BHOH* dissociation to BOH* + H* at the (110) surface of molybdenum
functional: r²SCAN+rVV10//rev-vdW-DF2
remark: the same calculation in rev-vdW-DF2 missed its lab check
activation barrier from the adsorbed reactant: 0.11 eV

CO₂* dissociation to CO* + O* at the (111) surface of iridium
functional: optB88-vdW//rev-vdW-DF2
remark: the same calculation in rev-vdW-DF2 missed its lab check
activation barrier from the adsorbed reactant: 0.55 eV
energy of the transition state relative to the gas-phase reactant: 0.32 eV

the reaction Ru(CH3C(CH)CHC(CH2)CH3)(dmpd)* → Ru(dmpd)* + CH3C(CH)CHC(CH2)CH3* on Ru(0001), dmpd: 2,4-dimethylpentadienyl
functional: RPBE//rev-vdW-DF2
activation barrier from the adsorbed reactant: 0.30 eV

the reaction NH2NH* → NH2N* + H* on Rh(111)
functional: RPBE//rev-vdW-DF2
activation barrier from the adsorbed reactant: 1.24 eV